Calculated properties

[harmonic transition-state theory on RPBE//rev-vdW-DF2] the reaction HCOOH* → HCO* + OH* on Mo(321) precovered with 1.2 PhEt per nm², 1.67 nm² cell, PhEt: ethylbenzene (remark: any barrier to entering the layer is left out): common logarithm of the reaction probability per surface collision from the gas phase at 300 °C, layer blocking not included = -0.1
[harmonic transition-state theory on optB88-vdW//rev-vdW-DF2] reaction Ir(CH2CHCHCH2)(Cp)* → Ir(Cp)* + CH2CHCHCH2* on Ir(211) precovered with 7.7 NH per nm², supercell area of 1.82 nm² (remark: the same calculation in rev-vdW-DF2 missed its lab check on clean surfaces' barriers; the barrier may be too high, as the path starts above the reactants' lowest state; any barrier to entering the layer is left out; may be too fast, as any rise to the separated fragments isn't counted): common logarithm of the reaction probability per surface collision from the gas phase at 300 °C, layer blocking not included = 0.0
[harmonic transition-state theory on r2SCAN+rVV10//rev-vdW-DF2] the reaction Ni(CO)4* → Ni(CO)3* + CO* on Ni-terminated δ-Ni2Si(100) (axes b < a < c) precovered with 13.4 Si per nm², 1.05 nm² cell (remark: the same calculation in rev-vdW-DF2 missed its lab check on clean surfaces' barriers; may be too fast, as any rise to the separated fragments isn't counted): log10 of the fraction of gas-phase collisions with the surface that lead to reaction at 300 °C = 0.0
[harmonic transition-state theory on RPBE//rev-vdW-DF2] reaction Ru(PhEt)(chd)* → Ru(chd)* + PhEt* on Ru(0001) precovered with 7.5 O per nm², 1.59 nm² cell, PhEt: ethylbenzene, chd: 1,3-cyclohexadiene (remark: any barrier to entering the layer is left out; may be too fast, as any rise to the separated fragments isn't counted): common logarithm of the reaction probability per surface collision from the gas phase at 300 °C, layer blocking not included = -16.5
[harmonic transition-state theory on RPBE//rev-vdW-DF2] MoI4* dissociation into MoI3* and I* on the Si-terminated (112) surface of tetragonal MoSi2 with 7.3 preadsorbed H atoms per nm², supercell area of 1.24 nm² (remark: the surface itself rearranges; the layer rearranges into a higher form than its reference, and a lower one may exist; may be too fast, as any rise to the separated fragments isn't counted): common logarithm of the reaction probability per surface collision from the gas phase at 300 °C, layer blocking not included = -8.7
[harmonic transition-state theory on RPBE//rev-vdW-DF2] AlI3* dissociation to AlI2* + I* on the Al/Sc termination of Al3Sc(111), Cp-precovered at 3.0 nm⁻², supercell area of 2.03 nm² (remark: may include a further rebuilding of the surface; any barrier to entering the layer is left out; may be too fast, as any rise to the separated fragments isn't counted): common logarithm of the reaction probability per surface collision from the gas phase at 300 °C, layer blocking not included = -8.3
[harmonic transition-state theory on optB88-vdW//rev-vdW-DF2] HCOOH* dissociation into COOH* + H* on the Rh(111) surface at an acac coverage of 1.9 nm⁻², 1.57 nm² cell, acac: acetylacetonate (remark: the same calculation in rev-vdW-DF2 missed its lab check on clean surfaces' barriers; any barrier to entering the layer is left out): common logarithm of the reaction probability per surface collision from the gas phase at 300 °C, layer blocking not included = -0.4
[harmonic transition-state theory on RPBE//rev-vdW-DF2] reaction TiCpCl3* → TiCl3* + (Cp)* on Al-terminated γ-TiAl(110) precovered with 19.0 Ti per nm², supercell area of 1.37 nm² (remark: the barrier may be far too high, as the path may not begin at the reactant's lowest pose; the surface itself rearranges; the layer rearranges into a lower form than its reference; the path may rise further; only an estimate, as no saddle converged; may be too fast, as any rise to the separated fragments isn't counted): log10 of the fraction of gas-phase collisions with the surface that lead to reaction at 300 °C = 0.0
[harmonic transition-state theory on RPBE//rev-vdW-DF2] dissociation of adsorbed Si2Cl6 into adsorbed SiCl2SiCl3 and Cl on CO-precovered Ni/Si-terminated NiSi(111) (6.9 CO/nm²), supercell area of 1.16 nm² (remark: the surface itself rearranges; the barrier may be too low, as DFT didn't follow the whole path; may be too fast, as any rise to the separated fragments isn't counted): common logarithm of the reaction probability per surface collision from the gas phase at 300 °C, layer blocking not included = -23.9
[harmonic transition-state theory on r2SCAN+rVV10//rev-vdW-DF2] the reaction Ti(CH3)Cl3* → Ti(CH2)Cl3* + H* on Al-terminated Al3Ti(110) precovered with 7.1 CH3 per nm², 1.4 nm² cell (remark: the same calculation in rev-vdW-DF2 missed its lab check on clean surfaces' barriers; the layer has a lower arrangement that the search missed; the layer rearranges into a higher form than its reference, and a lower one may exist; the search may have missed a lower arrangement of the layer; the layer is metastable; a lower path may have been missed; may be too fast, as any rise to the separated fragments isn't counted): common logarithm of the reaction probability per surface collision from the gas phase at 300 °C, layer blocking not included = -17.4
[harmonic transition-state theory on optB88-vdW//rev-vdW-DF2] Si3H8* → SiH3SiHSiH3* + H* step on Si-terminated Mo3Si(110) at a CO precoverage of 3.0 nm⁻², supercell area of 1.35 nm² (remark: the same calculation in rev-vdW-DF2 missed its lab check on clean surfaces' barriers): common logarithm of the reaction probability per surface collision from the gas phase at 300 °C, layer blocking not included = 0.0
[harmonic transition-state theory on RPBE//rev-vdW-DF2] reaction Ru(C6H6)(chd)* → Ru(cyclo[CH2CHCHCHCHCH])(C6H6)* + H* on Al/Ru-terminated RuAl(110), chd: 1,3-cyclohexadiene (remark: the barrier may be too low, as DFT didn't follow the whole path): log10 of the fraction of gas-phase collisions with the surface that lead to reaction at 300 °C = -12.1
[harmonic transition-state theory on RPBE//rev-vdW-DF2] SiBr3N(CH3)2* → SiBr2N(CH3)2* + Br* on Si-terminated HfSi(210) (b < c < a) (remark: the saddle is mainly another motion than the bond's breaking): log10 of the fraction of gas-phase collisions with the surface that lead to reaction at 300 °C = -11.9
[harmonic transition-state theory on r2SCAN+rVV10//rev-vdW-DF2] the reaction H2* → 2 H* on Si-terminated PtSi(011) (axes b < a < c) precovered with 11.4 F per nm², 1.58 nm² cell (remark: the same calculation in rev-vdW-DF2 missed its lab check on clean surfaces' barriers; the layer has a lower arrangement that the search missed; the surface itself rearranges; counts from the reactant's rearranged layer; the search may have missed a lower arrangement of the layer; may include a further rebuilding of the surface; the layer is metastable): common logarithm of the reaction probability per surface collision from the gas phase at 300 °C, layer blocking not included = -12.7
[harmonic transition-state theory on rev-vdW-DF2] reaction Si3H8* → SiH3SiH2* + SiH3* on Si-terminated MnP-type RhSi(011) (axes b < a < c) precovered with 4.4 PF3 per nm², supercell area of 1.58 nm² (remark: this method missed its lab check on clean surfaces' barriers; only an estimate, as no saddle converged): common logarithm of the reaction probability per surface collision from the gas phase at 300 °C, layer blocking not included = -7.8
[harmonic transition-state theory on optB88-vdW//rev-vdW-DF2] the reaction Co(Me-amd)2* → Co(CH3NC(CH3)NCH2)(Me-amd)* + H* on Co/Si-terminated CoSi(100) precovered with 3.8 I per nm², 1.56 nm² cell, Me-amd: N,N'-dimethylacetamidinate (remark: the same calculation in rev-vdW-DF2 missed its lab check on clean surfaces' barriers; the barrier may be far too high, as the path may not begin at the reactant's lowest pose; the search may have missed a lower arrangement of the layer; any barrier to entering the layer is left out; may be too fast, as any rise to the separated fragments isn't counted): common logarithm of the reaction probability per surface collision from the gas phase at 300 °C, layer blocking not included = 0.0